Calculated properties

AsBa4Cl2Sb (space group P2/m, No. 10) by r2SCAN+rVV10 → conduction-band density-of-states effective mass 0.97 m₀, 300 K effective density of conduction-band states NC 2.4e+19 cm⁻³, E_CB2 − E_CB1 0.00 eV, effective mass (holes) 1.3 m₀, effective hole mass for density of states calculations 2.8 m₀, VB effective density of states at 300 K 1.2e+20 cm⁻³
Po2SeSr3 (space group P-3m1, No. 164) by r2SCAN+rVV10 → in-plane (ab) hole effective mass 0.50 m₀, hole effective mass along c 1.1 m₀
BiInS2 (space group C2/c, No. 15) by r2SCAN+rVV10 → magnitude of the In quadrupole coupling constant 139 MHz, highest In NQR frequency 22.9 MHz, S-site Vzz 3.37 ×10²¹ V/m², EFG asymmetry parameter η at the S site 0.53, magnitude of the S quadrupole coupling constant 5.66 MHz, highest S NQR frequency 2.96 MHz
CS2Sc4Se (space group P2/m, No. 10) by r²SCAN → bare plasma frequency ωpl 3.29 eV, root-mean-square Fermi velocity 4.65 ×10⁵ m/s, product of electrical resistivity ρ and carrier mean free path λ 22.2 ×10⁻¹⁶ Ω m², minimum unscreened plasma frequency 2.67 eV, maximum Drude plasma frequency 3.68 eV, resistivity–mean free path product along the best axis 18.1 ×10⁻¹⁶ Ω m²
Br8Na2Sr3 (space group C2/m, No. 12) by r2SCAN+rVV10 → hole effective mass at 18° from the normal to the bc plane 1.4 m₀, mh* (18° from c) 6.6 m₀, b-axis hole mass mh,b 8.1 m₀
BaFe3(CO3)4 (space group R3) by r2SCAN+U → average electron effective mass 11.00 m₀
BFrNa2S3 (space group Pmmn, No. 59) by r2SCAN+rVV10 → average electron effective mass 1.70 m₀
Cl8Fe2Pu (space group C2/m, No. 12) by HSE06 → magnitude of the largest Pu magnetic moment within atomic spheres 4.45 μ_B, magnitude of the largest Fe magnetic moment within atomic spheres 3.63 μ_B, magnitude of the largest Cl magnetic moment within atomic spheres 0.12 μ_B
ordered Hf0.5Ti2.5In2 (space group P4/mmm, No. 123) by r²SCAN → formation enthalpy -0.20 eV atom⁻¹
Ba2ZnOsO6 (space group Fm-3m) by r²SCAN → magnetic ordering (Curie) temperature 147 K, mean-field critical temperature 193 K, ΘCW 193 K, width of the magnon spectrum 71 meV
C10H18BF3NO3PS (space group P-1, No. 2) by r2SCAN+rVV10 → average Bader charge of C -0.06 e, average Bader charge of H 0.07 e, average Bader charge of B 1.85 e, average Bader charge of P 1.72 e, average Bader charge of O -1.40 e, average Bader charge of N -1.58 e
CK2LuO7P (space group P2_1/m, No. 11) by r²SCAN → hole effective mass at 2° from [10−1] 28 m₀, b-axis hole mass mh,b 43 m₀, effective hole mass along a direction 28° from the a axis 44 m₀
ErPd3S4 (space group Pm-3n, No. 223) by r²SCAN → bare Drude plasma energy 2.55 eV, lowest plasmon energy 19.73 eV, solar-weighted absorptance of an optically thick sample 62 %, visible light transmittance of a 10 nm film 34 %, mean interband ε″ (800–2500 nm) 7.4
Cs2LaO12Pu3 (space group C2/m, No. 12) by r2SCAN+U → average volume per atom 18.2 A^3/atom
NdRhSi2 (space group Cmcm, No. 63) by r²SCAN → Nd 5d PDOS at EF (states/eV/Nd atom) 0.63, Rh 4d PDOS at EF (states/eV/Rh atom) 0.37, Si 3p PDOS at EF (states/eV/Si atom) 0.29
As2BaMnRu (space group I-4m2, No. 119) by r²SCAN (remark: metallic, and in good metals electrons carry most of the heat) → B/G 1.86, speed of longitudinal sound waves 4.23 km/s, shear sound velocity 2.37 km/s, vm 2.64 km/s, ΘD 283 K, minimum lattice thermal conductivity 0.65 W/m-K
IrLa2PdSi4 (space group Amm2, No. 38) by r²SCAN → absorption cross section per unit volume of a small sphere in water from 400 to 700 nm 18 μm²/μm³, absorption cross section per unit volume of a small sphere in water from 700 to 1350 nm 7.3 μm²/μm³
MnO9Ra3Ta2 (space group P-3m1, No. 164) by r2SCAN+U → first-neighbor distance r(Ta–O) 1.93 Å, first-neighbor distance r(Mn–O) 2.23 Å, first-neighbor distance r(Ra–O) 2.93 Å
CsF7Gd2 (space group Cmmm, No. 65) by r²SCAN → first-neighbor distance r(Gd–F) 2.24 Å, first-neighbor distance r(Cs–F) 3.13 Å
AsCaGeRu2 (space group I4mm, No. 107) by r²SCAN → Ca 3d PDOS at EF (states/eV/Ca atom) 0.34, Ru 4d PDOS at EF (states/eV/Ru atom) 0.79, Ge 4s PDOS at EF (states/eV/Ge atom) 0.078, Ge 4p PDOS at EF (states/eV/Ge atom) 0.21, As 4s PDOS at EF (states/eV/As atom) 0.053, As 4p PDOS at EF (states/eV/As atom) 0.21
Ir3Nb2Rh (space group Cmmm, No. 65) by r²SCAN → average Bader charge of Nb 1.51 e, average Bader charge of Rh -0.34 e, average Bader charge of Ir -0.89 e
AlCrTe4 (space group P2/m, No. 10) by r2SCAN+rVV10 → first-neighbor distance r(Cr–Te) 2.69 Å, first-neighbor distance r(Al–Te) 2.76 Å
Rb2Pt3Te4 (space group Fmmm) by r2SCAN+rVV10 → Rb-site Vzz 3.44 ×10²¹ V/m², EFG asymmetry parameter η at the Rb site 0.23, magnitude of the Rb quadrupole coupling constant 11.1 MHz, highest Rb NQR frequency 5.61 MHz, Te-site Vzz -7.32 ×10²¹ V/m², EFG asymmetry parameter η at the Te site 0.01
NaNb3O8 (space group Ibam, No. 72) by r²SCAN → elastic stiffness constant C44 11.4 GPa, elastic stiffness constant C55 63.0 GPa, elastic stiffness constant C66 129 GPa